First-principles data

Compound; Case; Functional; Remark; Change in the cell's outward dipole (at the transition state, from the surface before the step) [e Å]
GaN(10-10) with all top-layer Ga and N atoms singly terminated by OH and H, respectively; etch step *Ga + *OH + HBr(g) → *Ga-Br + H2O(g) (HBr turning OH into H2O), computational cell spanning 0.99 nm² in the surface plane; r2SCAN+rVV10; the saddle covers only a later part of the step; -0.03